Computed values

Formula, Space group, Case, Theory, Remark, Isotropic ¹⁰³Rh hyperfine coupling a [MHz], Axial ¹⁰³Rh hyperfine coupling b (A∥ = a + 2b) [MHz]
diamond cubic Si, Fd-3m, "Rh on Si's site, charge 0, spin 1/2, about C3v symmetry, nucleus: Rh with 4 Si at 2.30 to 2.34 Å, part of the defect, 2.34 Å from the atom with the most spin", HSE06, "transition-metal guests' couplings missed their lab check; sensitive to the k-mesh; the orbital term is left out, and may be large", -0.58, -18.4